HSE06 run on MoPt in Pmma, -1.5% (001) biaxial strain finished: calculated band gap = 0.00 eV
PBEsol run on ZrNbV2N4 in P4/mmm finished: volume = 10.0 Å³/atom
RPA@r2SCAN run on AlIn2N2P in Imm2 finished: formation energy = -0.40 eV/atom
HSE06 run on Hf3SnS5Se3 in P3m1 (remark: doubtful: it includes the strain energy of another functional's geometry) finished: formation energy = -1.36 eV/atom